Simulation summary

* Sr₂ZrTiSe₆ (#11): r²SCAN+D3 ρ 5.30 g/cm³, E_hull (compound itself excluded from the hull) 20 meV per atom
* Tl₃MnFeS₄ (#5): r2SCAN atomic volume 25.7 Å3/atom
* NaYPt₂As₂ (#194), non-spin-polarized: r2SCAN ρ 8.58 g/cm³, energy of cohesion 4.66 eV atom⁻¹, D(EF) 0.49 per eV per atom
* LuNbO4 (P2/c): PBE atomic volume 12.1 Å3/atom